First-principles data

| Formula | Space group | Case | Functional | Remark | Result |
|---|---|---|---|---|---|
| the aqueous reaction CH3COOH + SiF3(OSiH3) → SiF3(OC(O)(CH3)) + SiH3(OH) | - | undissociated molecules at 1 mol/L in pure water, no explicit solvent | r²SCAN-D4/SMD//B3LYP-D4 | checked against only a few measurements | Gibbs energy of reaction at 25 °C 40.7 kJ/mol |
| HfSiO4 | I41/amd | La on Hf's site next to Y on Hf's site, in its lowest form at each charge | HSE06 | the supercell may bias an open shell's anisotropy; it may have changed its form; not checked against measurements | transition level above the valence band top at +2% biaxial strain in the (001) plane (0/-1) 0.439 eV |
| reaction Al(CH3CH(CH2)CH3)3* → Al(CH3CH(CH2)CH3)2* + CH3CH(CH2)CH3* on Al/Ni-terminated NiAl(110) precovered with 1.8 acac per nm² | - | 1.64 nm² cell, acac: acetylacetonate | harmonic transition-state theory on RPBE//rev-vdW-DF2 | may be too fast, as any rise to the separated fragments isn't counted; the reactant is unbound in this method, so this means little | log10 of the forward rate constant in s⁻¹ (200 °C) 11.3; log10 of the forward rate constant in s⁻¹ (300 °C) 11.6; log10 of the forward rate constant in s⁻¹ (400 °C) 11.8 |
| alpha-alumina | R-3c, rhombohedral | Rh substituting for Al, charge +1, spin 1/2, about C1 symmetry, nucleus: Al with 6 O at 1.82 to 2.05 Å, 2.7 Å from the atom with the most spin | PBEsol on HSE06 geometries | - | quadrupole coupling eQVzz/h of ²⁷Al 6.32 MHz; net spin on the atom (in its Voronoi cell) 0.003 electrons |
| Mo | Im-3m | Cu-B pair (Cu on Mo's site and interstitial B), 108-site supercell, 1.87 Å apart, sharing no host neighbours, B beside 5 Mo | PBEsol on rescaled r²SCAN geometries | not checked against measurements; the interaction reaches far, so further shells and periodic images may matter | binding energy (positive if they attract) 1.049 eV |
| gaseous SI2 | - | name: sulfur diiodide | binary-encounter-Bethe (BEB) theory on G0W0 levels//ωB97X-D3(BJ) | this method missed its lab check | peak total electron-impact ionization cross section 15.0 Å² |
| bare (001) face of tetragonal-phase SrTiO3, terminated by a TiO2 plane | - | etch step PF3(g) → F (on 1 Ti) + PF2 (on 1 O and 1 Ti) (PF3 breaking its P-F bond), 1.21 nm² cell | transition-state theory on RPBE//r²SCAN+rVV10 | not checked against measurements | log10 of the rate of crossing the barrier in s⁻¹ (from the gas at 1 Torr, per free site, 250 °C) -3.9; log10 of the rate of crossing the barrier in s⁻¹ (from the gas at 1 Torr, per free site, 600 °C) -1.9 |
| HfZrO4 | Pc | Co on Hf's site, polar orthorhombic phase, Hf and Zr in alternate (001) planes, charge -3, spin 1, about C1 symmetry, nucleus: Co with 3 O at 2.02 to 2.09 Å, part of the defect and with the most spin | PBEsol on HSE06 geometries | not checked against measurements | quadrupole coupling eQVzz/h of ⁵⁹Co 41.4 MHz |
| 4H-silicon carbide | - | As substituting for Si complexed with S substituting for C, in its lowest form at each charge | HSE06 | the pair may not be bound; not checked against measurements | change in formation energy at a hydrostatic volume change of -1.5% (charge +3, Fermi level at the valence band top) 258 meV; change in formation energy at a hydrostatic volume change of +1.5% (charge +3, Fermi level at the valence band top) -252 meV; change in formation energy at -2% biaxial strain in the (001) plane (charge +3, Fermi level at the valence band top) 892 meV; change in formation energy at +2% biaxial strain in the (001) plane (charge +3, Fermi level at the valence band top) -341 meV; change in formation energy at -1% strain under uniaxial stress along [100] in the most favourable orientation (charge +3, Fermi level at the valence band top) 327 meV; change in formation energy at +1% strain under uniaxial stress along [100] in the most favourable orientation (charge +3, Fermi level at the valence band top) -19 meV |
| short-circuited Ir/o-Hf0.5Zr0.5O2/Ir heterostructure (polar Pca2_1 phase, all layers (111)-oriented) | - | 6 cation planes thick, ordered alloy, fcc Ir strained to fit the film, abrupt single-domain model, polarization counted from cubic fluorite, with 1 O added for each outermost cation at its top interface, at the bottom electrode | TASK on r²SCAN+rVV10 geometries | the same calculation in r2SCAN+rVV10 missed its lab check; includes any change in the interface's bonding | change in the electron barrier on polarization switching (pointing away from the electrode minus toward it) -0.12 eV |
| added oxygen atom in amorphous MoN | - | mean over cells, most stable site half filled in equilibrium with ideal triplet O2 gas | r2SCAN | not checked against measurements; a most stable site has a host atom moved to another place, and a lower one may have been missed; a learned potential made the glass | log10 of the gas pressure in bar (25 °C) -95.7; log10 of the gas pressure in bar (100 °C) -74.5 |
| neutral aqueous hydrolysis of Si(OH)2F–OSi(OH)3 (a cluster mimicking SiO2) at the Si–O bond | - | 4 further explicit waters, in pure water, associative path | LC-ωPBE-D3(BJ)/SMD//B3LYP-D4 | this method missed its lab check; the change with temperature is unreliable | log10 of the Eyring rate per bond in s⁻¹ (80 °C, in pure water) 3.1; log10 of the Eyring rate per bond in s⁻¹ (160 °C, in pure water) 2.9 |